Within r2SCAN, harmonic, Ta3Ru in P4/nmm is found to have a r2SCAN wavenumber of the lowest Γ-point optical phonon (negative when imaginary) of 61 cm^-1, a r2SCAN maximum zone-center phonon frequency without the nonanalytic correction of 206 cm^-1, a lowest wavenumber of the cell-doubling phonons calculated with r2SCAN (negative if imaginary) of 32 cm^-1, a largest imaginary phonon frequency (r2SCAN, given as negative, 0 if none) of 0 cm^-1, a maximum phonon frequency (r2SCAN) of 209 cm^-1 and a r2SCAN phonon frequency averaged over all modes of 150 cm^-1.
Within DFT-r2SCAN, HfN2 in R-3m (no spin) is found to have a D_calc of 9.87 g cm⁻³, a crystal binding energy relative to isolated atoms of 6.21 eV/atom and an electronic DOS g(E_F) of 0.036 per eV per atom.
K4Na4Tl3InAl4F24 in P-42m was studied in r2SCAN+rVV10, where its volume equals 14 Å3/atom.
Within DFT-r2SCAN, a (301) slab of Zr2Ir in I4/mcm is found to have a workfunction of 3.6 eV.
Within DFT-r2SCAN, NaCaZrTaO6 in P2_1 is found to have a calculated energy band gap of 4.2 eV.
NaBi12AlTe21 in P3 was studied in r2SCAN+rVV10, where its net magnetic moment μ equals 0.0 μB per atom.
Sc2Nb2AlC2Cl in P6_3/mmc (face: (0 0 1)) was studied in DFT-r2SCAN, where its A({0001})/A_total from the Wulff construction equals 67 %.
Ta4Nb4NiBeSi2 in P4 was studied in DFT-r2SCAN, where its volume equals 16 Å3/atom.